Calculated properties

## SrBi<sub>2</sub>O<sub>6</sub> (No. 162)
hybrid DFT (HSE06) results
theoretical minimum direct band gap: 3.055 eV

## NaAuPbSe<sub>2</sub> (No. 13)
DSH+SOC results
theoretical minimum direct band gap: 2.359 eV

## SnSi<sub>3</sub> (No. 44), uniaxial strain ∥ [001]: +1.6%
GFN1-xTB (tight binding) results
wavenumber of the lowest-lying optical phonon at the Brillouin zone centre (negative if imaginary): 37.19 1/cm

## Co<sub>3</sub>NiCu<sub>2</sub>Sn<sub>2</sub> (No. 69)
MACE-MPA-0 (machine-learned potential) results
cell volume per atom: 13.2 A^3/atom

## θ-Al2O3 (C2/m), -1% uniaxial strain along [010]
DFT (r2SCAN) results
ε(0): 8.2
lab value: unstrained Al2O3 (phase not stated): static permittivity = 9

## InGa<sub>3</sub>AlAs<sub>2</sub>Sb<sub>3</sub> (No. 8), at 1.5 GPa
DFT (r2SCAN) results
wavenumber of the lowest-lying optical phonon at the Brillouin zone centre (negative if imaginary): 40.35 1/cm

## GaGeO<sub>3</sub> (No. 162)
SevenNet-0 (machine-learned potential) results
wavenumber of the lowest-lying optical phonon at the Brillouin zone centre (negative if imaginary): 121.8 1/cm

## Hf3Al4B2 (R32)
hybrid DFT (HSE06) results
cell volume per atom: 15.2 A^3/atom